Computed values

crystal & system & functional & remark & result \\
\hline
bare wurtzite ZnO(10-10) & ordered monolayer of the phosphonic acid C7H9O3P (R-PO(OH)2 → RPO3H* + H*, R = benzyl, H* on a surface anion), 2.98 molecules per nm², 1 per cell & BEEF-vdW on rev-vdW-DF2 geometries & this kind of calculation missed its lab check; such changes were mostly too negative & change in work function on coating (the step in the vacuum level, with no band bending) -0.23 eV \\
bare Cu(111) & ordered monolayer of the amine C4H11N (R-NH2 → RNH2*, R = butyl), 5.21 molecules per nm², 2 per cell & r²SCAN+rVV10 on rev-vdW-DF2 geometries & this kind of calculation missed its lab check; such changes were mostly too negative; not every molecule is bonded to the surface & change in work function on coating -2.15 eV \\
bare W(110) substrate & ordered monolayer of the sulfonic acid C8H18O3S (R-SO3H → RSO3* + ½ H2, R = octyl), Γ = 4.04 molecules nm⁻², 2/cell & BEEF-vdW on rev-vdW-DF2 geometries & this kind of calculation missed its lab check; such changes were mostly too negative & change in work function on coating -3.17 eV \\
bare Pt(111) substrate & ordered monolayer of the thiol C12H10S (R-SH → RS* + ½ H2, R = biphenyl-4-yl), Γ = 5 molecules nm⁻², 2/cell & BEEF-vdW on rev-vdW-DF2 geometries & this kind of calculation missed its lab check; such changes were mostly too negative & change in work function on coating -2.43 eV \\
bare AlN(10-10) surface & ordered monolayer of the thiol C18H38S (R-SH → RS* + H*, R = octadecyl, H* on a surface anion), Γ = 4.32 molecules nm⁻², 2/cell & r²SCAN+rVV10 on rev-vdW-DF2 geometries & this kind of calculation missed its lab check; such changes were mostly too negative & change in work function on coating (the step in the vacuum level, with no band bending) -0.45 eV \\
clean α-Al$_{2}$O$_{3}$(0001) surface & ordered monolayer of the thiol C12H26S (R-SH → RS* + H*, R = dodecyl, H* on a surface anion), Γ = 5.11 molecules nm⁻², 1/cell & BEEF-vdW on rev-vdW-DF2 geometries & this kind of calculation missed its lab check; such changes were mostly too negative & change in work function on coating (the step in the vacuum level, with no band bending) 0.77 eV \\
pristine m-WO$_{3}$(001) & ordered monolayer of the sulfonic acid C4H10O3S (R-SO3H → RSO3* + H*, R = butyl, H* on a surface anion), Γ = 3.69 molecules nm⁻², 2/cell & r²SCAN+rVV10 on rev-vdW-DF2 geometries & this kind of calculation missed its lab check; such changes were mostly too negative; protons moved, so the layer isn't quite the equation's product & change in work function on coating (the step in the vacuum level, with no band bending) -0.97 eV \\
bare Rh(111) substrate & ordered monolayer of the thiol C8H18S (R-SH → RS* + ½ H2, R = octyl), Γ = 4.6 molecules nm⁻², 2/cell & rev-vdW-DF2 & this kind of calculation missed its lab check; such changes were mostly too negative & change in work function on coating -1.73 eV \\
bare Cu2O(111) & ordered monolayer of the phosphonic acid C7H9O3P (R-PO(OH)2 → RPO3H* + H*, R = benzyl, H* on a surface anion), 3.23 molecules per nm², 1 per cell & r²SCAN+rVV10 on rev-vdW-DF2 geometries & this kind of calculation missed its lab check; such changes were mostly too negative; a non-stoichiometric surface may be more stable; includes a rearrangement of the surface & change in work function on coating (the step in the vacuum level, with no band bending) -1.02 eV \\
bare TiN(100) & ordered monolayer of the alkyne C10H18 (R-C≡CH → RCC* + ½ H2, R = octyl), 3.74 molecules per nm², 1 per cell & r²SCAN+rVV10 on rev-vdW-DF2 geometries & this kind of calculation missed its lab check; such changes were mostly too negative & change in work function on coating 0.87 eV \\
bare Ta(110) & ordered monolayer of the thiol C4H10S (R-SH → RS* + ½ H2, R = butyl), 5.21 molecules per nm², 2 per cell & r²SCAN+rVV10 on rev-vdW-DF2 geometries & this kind of calculation missed its lab check; such changes were mostly too negative & change in work function on coating -2.78 eV \\
bare Ru(0001) substrate & ordered monolayer of the thiol C4H10S (R-SH → RS* + ½ H2, R = butyl), Γ = 4.54 molecules nm⁻², 2/cell & r²SCAN+rVV10 on rev-vdW-DF2 geometries & this kind of calculation missed its lab check; such changes were mostly too negative & change in work function on coating -2.34 eV \\
pristine m-HfO$_{2}$(001) & ordered monolayer of the carboxylic acid C11H5F17O2 (R-COOH → RCOO* + H*, R = 1H,1H,2H,2H-perfluorodecyl, H* on a surface anion), Γ = 1.9 molecules nm⁻², 1/cell & BEEF-vdW on rev-vdW-DF2 geometries & this kind of calculation missed its lab check; such changes were mostly too negative; includes a rearrangement of the surface & change in work function on coating (the step in the vacuum level, with no band bending) -0.19 eV \\
bare Mo(110) & ordered monolayer of the thiol C6H6S (R-SH → RS* + ½ H2, R = phenyl), 3.58 molecules per nm², 1 per cell & r²SCAN+rVV10 on rev-vdW-DF2 geometries & this kind of calculation missed its lab check; such changes were mostly too negative & change in work function on coating -1.22 eV \\
hydroxylated α-cristobalite SiO$_{2}$(101) with 4.9 OH/nm² as single silanols & ordered monolayer of the aminosilane C8H21NSi (O-H* + R-SiMe2(NMe2) → O-SiMe2R* + HNMe2, R = butyl), Γ = 2.45 molecules nm⁻², 2/cell & rev-vdW-DF2 & this kind of calculation missed its lab check; such changes were mostly too negative & change in work function on coating (the step in the vacuum level, with no band bending) -0.75 eV \\
bare anatase TiO2(101) & ordered monolayer of the amine C6H7N (R-NH2 → RNH2*, R = phenyl), 2.58 molecules per nm², 1 per cell & rev-vdW-DF2 & this kind of calculation missed its lab check; such changes were mostly too negative & change in work function on coating (the step in the vacuum level, with no band bending) -1.48 eV \\
bare Ag(111) substrate & ordered monolayer of the phosphonic acid C4H11O3P (R-PO(OH)2 → RPO3H* + ½ H2, R = butyl), Γ = 3.47 molecules nm⁻², 1/cell & r²SCAN+rVV10 on rev-vdW-DF2 geometries & this kind of calculation missed its lab check; such changes were mostly too negative & change in work function on coating -0.57 eV \\
pristine m-ZrO$_{2}$(-111) & ordered monolayer of the thiol C2H6S (R-SH → RS* + H*, R = ethyl, H* on a surface anion), Γ = 2.25 molecules nm⁻², 1/cell & r²SCAN+rVV10 on rev-vdW-DF2 geometries & this kind of calculation missed its lab check; such changes were mostly too negative & change in work function on coating (the step in the vacuum level, with no band bending) -0.73 eV \\
bare Co(0001) substrate & ordered monolayer of the alkyne C10H18 (R-C≡CH → RCC* + ½ H2, R = octyl), Γ = 4.76 molecules nm⁻², 1/cell & r²SCAN+rVV10 on rev-vdW-DF2 geometries & this kind of calculation missed its lab check; such changes were mostly too negative & change in work function on coating -1.43 eV \\
bare rutile SnO2(110) & ordered monolayer of the thiol C4H10S (R-SH → RS* + H*, R = butyl, H* on a surface anion), Γ = 4.66 molecules nm⁻², 2/cell & optB88-vdW on rev-vdW-DF2 geometries & this kind of calculation missed its lab check; sensitive to the slab's thickness; such changes were mostly too negative; the slab's gap closes, so charge may pass between its sides & change in work function on coating (the step in the vacuum level, with no band bending) -2.53 eV \\
β-Si3N4(0001) with 6.0 OH and 6.0 NH per nm² & ordered monolayer of the aminosilane C22H49NSi (O-H* + R-SiMe2(NMe2) → O-SiMe2R* + HNMe2, R = octadecyl), 2 molecules per nm², 1 per cell & rev-vdW-DF2 & this kind of calculation missed its lab check; such changes were mostly too negative & change in work function on coating (the step in the vacuum level, with no band bending) -1.06 eV \\
bare Au(111) substrate & ordered monolayer of the carboxylic acid C19H38O2 (R-COOH → RCOO* + ½ H2, R = octadecyl), Γ = 5.49 molecules nm⁻², 2/cell & optB88-vdW on rev-vdW-DF2 geometries & this kind of calculation missed its lab check; such changes were mostly too negative; noisy by about 0.05 eV; without the herringbone reconstruction & change in work function on coating -0.96 eV \\